First-principles data

* ZrSi2 (space group Cmcm), Zn migration by the vacancy mechanism, on Si's site, paired with a vacancy of Si, axes c < a < b: DFT-r2SCAN Bader charge of Zn in the lowest-energy configuration -0.18 e, magnetic moment of the zinc atom in the minimum-energy configuration 0 μ_B, defect-induced volume change upon relaxation, lowest-energy state -4.0 Å^3, shortest Zn–Si interatomic distance in the most stable configuration 2.58 Å, shortest Zn–Zr interatomic distance in the most stable configuration 2.87 Å
* fluorinated wurtzite ZnO(10-10) with 11.9 F per nm², surface Zn atom (bonded to O and 2 F, and to 2 F of the adsorbate; 2.7 Å below the adsorbate-free surface's top heavy atom) beside reacted NF3 (split into NO (with O from the slab, with no bond to the surface) and 3 × F (on Zn)), at a coverage of 0.75/nm²: r2SCAN on r2SCAN+rVV10 geometries (remark: the surface is metastable, as it has a lower form; other products may be lower) net Bader charge of the zinc atom in the ground state 1.43 e, Bader charge of Zn with the core hole (hole charge included) 2.05 e
* α-cristobalite SiO2(101) with 4.9 Q³ silanols/nm², Zn atom (in C6H18SbSi2Zn; bonded to Sb, and to O of the surface) of the adsorbed product of the step O-ZnCl* + Sb(SiMe3)3 → O-Zn(Sb(SiMe3)2)* + SiMe3Cl (earlier: ZnCl2 binds at O-H and loses Cl as HCl), at a coverage of 0.61/nm²: r2SCAN on r2SCAN+rVV10 geometries (remark: the product may have lower forms) net Bader charge of the zinc atom in the ground state 0.80 e
* zinc-blende ZnSe, antisite Se on the Zn sublattice (Se_Zn), defect charge of 0: DFT-r2SCAN mean QTAIM charge q(Zn) of 3 atoms 4.7 Å from the centre of the defect 0.79 e
* dinickel silicide (space group Pnma, No. 62), additional atom of zinc, occupying a Si site after displacing its Si atom: DFT-r2SCAN QTAIM atomic charge q(Zn) 0.34 e, Zn site moment, m(Zn) 0 μ_B, relaxation volume 20.0 Å^3, closest Zn-Ni contact 2.35 Å, closest Zn-Si contact 2.53 Å
* w-aluminum nitride, complex formed by Zr at the Al position and Zn at the Al position (Zr_Al–Zn_Al), charge 0, atom: Zn with 4 N at 2.00 to 2.06 Å, part of the defect: DFT-r2SCAN net Bader charge on Zn in the ground state 1.07 e